Simulation summary

| compound | symmetry | case | theory | remark | ΔE_f [eV] |
|---|---|---|---|---|---|
| MgCdSSe | Pm | neutral Cd vacancy (next to 1 S and 3 Se), 32-atom cell, from the pure elements | r2SCAN | - | 3.95 |
| AgKCsSb | #11 | point defect V_Sb^{0}, 32-atom cell, μ_i = μ_i(pure element) | LDA | doubtful: it includes the strain energy of another functional's geometry | 2.84 |